Calculated properties

MoP (space group P3m1), neutral Mo vacancy, 36-atom cell | DFT-PBE | average nearest-neighbor outward relaxation at the defect site: -0.043 Å | max. displacement of host atoms: 0.054 Å